{"formula": "Rh2Cu3", "sg": "R-3m", "xc": "r²SCAN+rVV10", "E_form [eV atom⁻¹]": 0.05}
{"formula": "MgCd2ZnO4", "sg": "Imma", "xc": "HSE06 hybrid DFT", "E_form [eV atom⁻¹]": -1.52}
{"formula": "Ni2RhS4", "sg": "Imma", "xc": "r²SCAN+rVV10", "E_form [eV atom⁻¹]": -0.56}
{"formula": "MgMnO3", "sg": "R-3", "xc": "r2SCAN meta-GGA", "E_form [eV atom⁻¹]": -2.46}
{"formula": "La11Cu4In9", "sg": "Cmmm", "xc": "r²SCAN+rVV10", "E_form [eV atom⁻¹]": -0.53}
{"formula": "Y2PdSb2", "sg": "P63mc", "xc": "r2SCAN meta-GGA", "E_form [eV atom⁻¹]": -1.26}
{"formula": "Ti3NbIn2N2", "sg": "P3m1", "xc": "r2SCAN meta-GGA", "E_form [eV atom⁻¹]": -1.09}
{"formula": "Ag3Al5", "sg": "R3m", "xc": "r2SCAN meta-GGA", "E_form [eV atom⁻¹]": -0.02}
{"formula": "Li2Ba2In", "sg": "P4/mbm", "xc": "r2SCAN meta-GGA", "E_form [eV atom⁻¹]": -0.16}
{"formula": "GdY2Ni9", "sg": "R-3m", "xc": "r2SCAN meta-GGA", "E_form [eV atom⁻¹]": -0.34}
{"formula": "RbHg3Br7", "sg": "C2/m", "xc": "r²SCAN+rVV10", "E_form [eV atom⁻¹]": -0.80}
{"formula": "K2CuNbSe4", "sg": "Fddd", "xc": "HSEsol", "E_form [eV atom⁻¹]": -1.06}
{"formula": "SrI4", "sg": "P-1", "xc": "r2SCAN meta-GGA", "E_form [eV atom⁻¹]": -1.17}
{"formula": "SrBiO3", "sg": "R3", "xc": "r2SCAN meta-GGA", "E_form [eV atom⁻¹]": -1.96}
{"formula": "SrCr2O4", "sg": "Pmmn", "xc": "r2SCAN meta-GGA", "E_form [eV atom⁻¹]": -2.69}
{"formula": "Li3VSe4", "sg": "P-43m", "xc": "r²SCAN+rVV10", "E_form [eV atom⁻¹]": -1.06}
{"formula": "Nd2Ga7", "sg": "Fm-3m", "xc": "r2SCAN meta-GGA", "E_form [eV atom⁻¹]": -0.48}
{"formula": "Y2CS", "sg": "P63/mmc", "xc": "r2SCAN meta-GGA", "E_form [eV atom⁻¹]": -1.51}
{"formula": "GaAsO4 (gallium arsenate)", "sg": "Cmmm", "experiment": "GaAsO4 (P3121): formation enthalpy = -240.6 kcal/mol (298 K)", "xc": "r²SCANh", "E_form [eV atom⁻¹]": -1.63}
{"formula": "Sb2TeI", "sg": "R-3m", "xc": "r²SCAN+rVV10", "E_form [eV atom⁻¹]": -0.18}
{"formula": "2H-CuAlO2", "sg": "P63/mmc", "xc": "r2SCAN meta-GGA", "E_form [eV atom⁻¹]": -2.30}
{"formula": "Fe6ZnInN2", "sg": "R-3m", "xc": "r2SCAN meta-GGA", "E_form [eV atom⁻¹]": -0.01}
{"formula": "MgZn3Se4", "sg": "P-43m", "xc": "HSE06 hybrid DFT", "E_form [eV atom⁻¹]": -1.00}
{"formula": "Ti3VC4", "sg": "Cmmm", "xc": "r2SCAN meta-GGA", "E_form [eV atom⁻¹]": -0.87}